Computed values

Within PBE, the (010) facet of MnP-type PdGe (Pnma) (3.6 Å film) (remark: doubtful: it includes the strain energy of another functional's geometry) is found to have a surface formation energy of 0.84 J/m2.

The (010) surface of InGa2N3 (Cm) (15.0 Å film) was studied in PBE, where its electron affinity (EA) equals 4.53 eV.

GeSSe (P3m1) was studied in RPBE+D3, where its V/N equals 22.1 Å3/atom.

A neutral manganese monovacancy (next to 6 Se) in ordered MnS0.25Se1.75 (R3) (24-atom cell) was studied in RPBE, where its density of states N(E) averaged over approximately E_F ± 0.4 eV equals 0.709 states/eV per atom, its spin polarization near E_F equals -54.73 %, its total spin magnetic moment of the cell equals 10.12 μB and its largest local spin magnetic moment μ_spin equals 1.774 μB.

An indium-for-germanium substitution in GeSi3C3Sn (P3m1) (1 in 4) was studied in r²SCAN, where its density of states N(E) averaged over approximately E_F ± 0.4 eV equals 0.149 states/eV per atom.

A (11-20) surface slab of NaYF4 (about 8 Å thick ({110} on the underlying cubic axes), with Sb for the outermost Y) was studied in PBEsol, where its electron affinity (EA) equals 1.74 eV.

Within LDA, the (11-20) facet of Ga3P2As (P3m1) (5.8 Å film) is found to have an ionization potential (IP) of 5.46 eV.

An aluminum-for-gallium substitution in alpha2-Ti3Ga (1 in 6) was studied in PBEsol, where its ΔE_sub equals 0.30 eV.